Formula  Space group  Theory  Remark  Mass per unit volume [g cm⁻³]  Nearest-neighbor distance averaged over all atoms [Å]  Lattice parameter along the a axis [Å]  Unit-cell parameter c [Å]  Fe-site bond length averaged over the 4 nearest neighbours [Å]
Fe2MgB2  I4/mmm, no. 139  PBEsol  not the ground state  5.367  2.079  3.361  8.633  2.089